First-principles data

α-CO by RPA@r2SCAN (remark: doubtful: it includes the strain energy of another functional's geometry) → formation energy per atom -0.6 eV atom⁻¹
VMoP2 in P-3m1 by hybrid DFT (HSE06) → calculated band-gap energy 0.0 eV
Sc5Rh4Cu in P4/mmm by SevenNet-0 (machine-learned potential) → Hill-averaged shear modulus G_H 21.08 GPa, polycrystalline Young's modulus (Hill) 60.19 GPa, C11 163.8 GPa, C12 127.6 GPa, C13 125.9 GPa, C33 159.6 GPa
ScNi₇O₁₂ in No. 204 by DFT (r2SCAN) → crystal density 6.011 g/cm³, mean nearest-neighbour distance 1.894 Å, lattice parameter a 7.100 Å, Sc-site bond length averaged over the 12 nearest neighbours 2.477 Å
MgMn₂GeO₆ in No. 146, on the lattice of MgMn2SnO6 by DFT-PBEsol → calculated band-gap energy 0.2 eV
Ru₂CoPt₄Al in No. 123, on the lattice of Ru2CoPt4Cu by hybrid DFT (HSE06) → N(E) within ~0.2 eV of E_F 0.521 states/eV per atom, spin polarisation in the vicinity of the Fermi level 19.93 %, largest on-site spin moment 2.482 μ_B
FeCoNi6 in Cmcm, +0.5% biaxial strain in the (010) plane by DFT-PBEsol → cell volume per atom 11 Å³/atom
CsHP₂MoO₉ in No. 14 by DFT (r2SCAN) → Debye temperature (elastic) 245.2 K
Li₂CrF₄ in No. 12 by DFT (r2SCAN) → cell volume per atom 11 Å³/atom
PtMn in P4/mmm, +2.25% uniaxial strain along [100], other dimensions held by HISS (remark: doubtful: the run may have ended in a false, metastable or unconverged electronic or spin state) → N(E) within ~0.4 eV of E_F 0.219 states/eV per atom, largest on-site spin moment 4.530 μ_B; vs experiment: unstrained PtMn (P4/mmm): ordered moment 4.3 μB (for Mn, neutron diffraction)
RhC₆N₆H₃ in No. 162 by hybrid DFT (HSE06) → effective mass of electrons 2.14 m_e
Cs₄K₂SbP in No. 187, +1% uniaxial strain along [0001] by hybrid DFT (HSE06) → calculated min. direct gap 0.846 eV, strain-induced change in total energy 0.222 meV atom⁻¹, axial stress under uniaxial loading (tensile positive) 0.160 GPa